harmonic transition-state theory on rev-vdW-DF2 predicts that the surface reaction RuCl(CO)<sub>2</sub>_ads → Ru(CO)<sub>2</sub>_ads + Cl_ads on single-crystal Ru(0001) (remark: this method missed its lab check on barriers) has a 200 °C forward rate constant, log10(k/s⁻¹) of 11.8, a 300 °C forward rate constant, log10(k/s⁻¹) of 11.9, a 400 °C forward rate constant, log10(k/s⁻¹) of 12.0 and a log10 of the reverse reaction rate per site in s⁻¹ at unit coverages and 300 °C of 8.3.
harmonic transition-state theory on r2SCAN+rVV10//rev-vdW-DF2 gives the reaction BO* → B* + O* on Ni-terminated δ-Ni2Si(100) (axes b < a < c) (remark: the same calculation in rev-vdW-DF2 missed its lab check on barriers) a 200 °C forward rate constant, log10(k/s⁻¹) of -9.0, a 300 °C forward rate constant, log10(k/s⁻¹) of -5.3, a 400 °C forward rate constant, log10(k/s⁻¹) of -2.7 and a log10 of the reverse reaction rate per site in s⁻¹ at unit coverages and 300 °C of 7.3.